First-principles data

With DFT (r2SCAN), we obtain for F at the Σ11 (332)[1-10] symmetric tilt grain boundary in bcc Mo (one solute atom per 0.93 nm²) (remark: this method missed its lab check) a segregation energy from a substitutional site in bulk Mo (negative if bound) (most stable site) of -2.44 eV.